Task: estimate the r2SCAN+rVV10 result for the band of the Hf-O stretch of O bonded to Hf and Ta (mixed with the antisymmetric Hf-O stretch of O bonded to three Hf and Ta; one mode per cell) at the reacting site after the step O-H* + TaCl5 → O-TaCl4* + HCl on hydroxylated monoclinic HfO2(-111) with terminal and bridging OH densities of 2.3 and 2.3 nm⁻² respectively (1.3 nm² per periodic cell) (remark: such values missed their lab check in r2SCAN+rVV10; the product may have lower forms).
Answer: harm. freq. 551 cm^-1 and ν̃_harm with H replaced by ²H 551 cm^-1

Task: estimate the r2SCAN+rVV10 result for Sr4Ti3O10 in the Ruddlesden-Popper structure with 2 substitutional Ca on the Sr sublattice per 2-formula-unit cell (lowest arrangement found, stress-free, space group Pc, the ideal Ruddlesden-Popper cell's axes a ≤ b) (remark: not checked against measurements; the Ruddlesden-Popper cell can't hold tilts that may lower it; includes local shifts around the defects).
Answer: mean polar off-centring of titanium along the a axis 0.027 angstrom, mean polar off-centring of titanium along the b axis 0.027 angstrom and mean polar off-centring of titanium along the c axis 0.007 angstrom

Task: estimate the HSE06 ΔSCF on r2SCAN+rVV10 geometries result for a C atom (bonded to H and 2 O) of intact adsorbed HCOOH on fluorine-terminated anatase TiO2(101) (5.2 terminal F/nm², 5.2 bridging F/nm²) (adsorbate coverage of 0.86 per nm²) (remark: its lab check passed, but had no case like this; less sure, as electrons probably drifted into a level that the hole pulls down).
Answer: EB(C 1s) (adsorbate-free surface E_vac = 0, calibrated to one experimental line) 296.45 eV

Q: What does DFT (r2SCAN) give for a Ga vacancy with added H near the interface of Al2O3 on GaN(0001) (0.8 Å into the GaN from interface 1, the Ga face, (0001), of GaN against Al2O3) (remark: one site in one model; a broken-symmetry spin state; not checked against measurements)?
A: The binding energy with respect to atomic H (positive = exothermic binding), q = 0 → 0 is 4.85 eV.

Q: What does HSE06 ΔSCF on r2SCAN+rVV10 geometries give for a W atom (bonded to 6 F, and to N of the surface) of intact adsorbed WF6 on bare GaN(10-10) (coverage 1.01 per nm²) (remark: its lab check passed, but had no case like this; partly dissociated, with a bond stretched by over 18%; its calibration, in a metal, may not carry over; less sure, as electrons probably drifted into a level that the hole pulls down; functionals disagree widely; less sure for a transition metal in a compound)?
A: The EB(W 4f7/2) (adsorbate-free surface E_vac = 0, calibrated to one experimental line) is 41.89 eV.

Task: estimate the r2SCAN on r2SCAN+rVV10 geometries result for a Si atom (in C3H9Si; bonded to 3 C, and to 3 Cu of the surface) of the adsorbed product of the step SiHMe3 → SiMe3* + H* on pristine copper (111) substrate (adsorbate coverage of 1.14 per nm²) (remark: the product may have lower forms).
Answer: Bader charge on Si in the ground state 2.03 e, q_Bader(Si) with the core hole (hole charge included) 1.11 e and screening electrons gained by the adsorbate with the core hole (Bader count, which overstates charge transfer) 0.84

Q: What does DFT (r2SCAN) give for Mg on B's site next to a vacancy of B in BN (space group F-43m) (in the lowest form on its migration path) (remark: the pair may not be bound; not checked against measurements)?
A: The minimum principal component of the elastic dipole tensor, charge state -4, Fermi level at the valence band maximum (positive for expansion) is 35.2 eV, the middle eigenvalue of the elastic dipole tensor, charge state -4, EF at the valence band maximum (positive for lattice expansion) is 36.5 eV and the largest principal value of the elastic dipole tensor in charge state -4 with the Fermi level at the VBM (positive for lattice expansion) is 36.7 eV.

Task: estimate the rev-vdW-DF2 result for solid C6H14S2Te (SMILES CC(C)S[Te]SC(C)C) (molecular crystal, space group P-1, Z = 2 in the primitive cell) (remark: this method missed its lab check on differences between like compounds).
Answer: zero-point contribution to ΔH_sub -2.5 kJ mol⁻¹

Task: estimate the DFT-PBEsol result for Zr interface diffusion at the Mo(110) ∥ TiN(111) CSL interface (Ti termination) (14:13 supercell match, relative rotation 0.8°, with the strain (0.2% and -2.7%) applied to TiN) (remark: the same calculation in r2SCAN missed its lab check; an idealized interface).
Answer: segregation energy from the energetically most favorable site in bulk molybdenum (negative if exothermic) 0.12 eV

Q: What does RPBE//r2SCAN+rVV10 give for the reaction SiH3* → SiH2* + H* (decomposition of an adsorbed fragment; the group's H moves to a surface Ge atom that is three or more bonds from its site, and its Si atom bonds to a surface Ge atom that is two bonds from its site) at the two atoms of one dimer (Ge-SiH3 and Ge-H) on otherwise clean Ge(001) surface in its 2×1 reconstruction under +1.5% in-plane strain (in-plane supercell area 2.64 nm²) (remark: r2SCAN+rVV10 missed its lab check on barriers; a lower path may exist; other bonds change too; the products lie above the transition state; the saddle covers only part of the step)?
A: The reaction barrier is 1.44 eV.

Q: What does HISS give for N replacing O, plus added H, near the interface of an amorphous SiO2 layer on amorphous InGaZnO4 (1.1 Å into the a-InGaZnO4 from interface 2) (remark: one site in one model; a metastable level in HSE06; the glass itself may hold the carrier; the passivant doesn't stay bonded at the defect; the defect moves or rebonds away from this site; includes a wider rearrangement of the stack; an unsure charge correction; its depth differs with its charge; the same calculation in HSE06 missed its lab check)?
A: The trap energy ET − EV for the +5/+4 transition, with respect to the a-InGaZnO4 valence band is 2.96 eV.

Task: estimate the hybrid DFT (HSE06) result for a Ca-for-Al substitution next to an Y-for-Al substitution (CaAl–YAl) in AlN (aluminium nitride) (charge +1, spin 1, about Cs symmetry, nucleus: N with 4 Al at 1.86 to 1.90 Å, 2.79 Å from the atom with the most spin, mean of 2 alike).
Answer: ¹⁴N isotropic hyperfine coupling constant 1.91 MHz, ¹⁴N anisotropic hyperfine constant b (A∥ = a + 2b) 1.66 MHz, ∫(ρ↑ − ρ↓) dV over the atom's Voronoi cell 0.057 electrons, spin-up minus spin-down s occupation in the atom's PAW sphere 0.002 electrons and p-orbital spin population in the atom's PAW sphere 0.043 electrons